Computed values

1. TiPN3 in Amm2: DFT (r2SCAN) E_f -1.04 eV/atom
2. Ge2In2STe4 in Cm: DFT (LDA) E_f -0.18 eV/atom
3. IrNiSi (iridium nickel silicide) in P63/mmc: DFT-PBEsol E_f -0.52 eV/atom
4. ZnSiAs2 in P4/mmm: DFT (r2SCAN) (remark: doubtful: it includes the strain energy of another functional's geometry) E_f 0.53 eV/atom [lab value: ZnSiAs2 (I-42d): formation enthalpy = -92.9 kJ/mol]
5. HfTaSi2 (hafnium tantalum silicide) in P4/mmm: MACE-MPA-0 (machine-learned potential) E_f -0.34 eV/atom
6. ordered ZnS0.6Te0.4 in R3m: DFT-PBEsol E_f -0.58 eV/atom
7. antiperovskite ZnCo3C: LAK (remark: doubtful: it includes the strain energy of another functional's geometry) E_f 0.22 eV/atom
8. ordered Mg0.5Zn0.5Se in P4/mmm: DFT-PBE E_f -0.81 eV/atom
9. SnZnO2 (tin zinc oxide) in R3m: DFT (LDA) (remark: doubtful: it includes the strain energy of another functional's geometry) E_f -1.35 eV/atom
10. HfGeO4 in Pmn21: DFT (r2SCAN) (remark: doubtful: it includes the strain energy of another functional's geometry) E_f -2.82 eV/atom
11. intermetallic SrIn4 in I4/mmm: r2SCAN+D3(BJ) (remark: doubtful: it includes the strain energy of another functional's geometry) E_f -0.42 eV/atom
12. Fe3Co2Ni7 in Pmm2: MACE-MPA-0 (machine-learned potential) E_f -0.07 eV/atom
13. PbGe9 (lead germanide) in R3m: DFT-PBEsol E_f 0.09 eV/atom
14. TaSnS2 (tantalum tin sulfide) in P63/mmc: DFT (r2SCAN) E_f -0.96 eV/atom
15. Li2VSe2 in P-4m2: SevenNet-l3i5 (machine-learned potential) E_f -0.84 eV/atom
16. TaZrN2 (tantalum zirconium nitride) in P4/mmm: TPSS (remark: doubtful: it includes the strain energy of another functional's geometry) E_f -1.36 eV/atom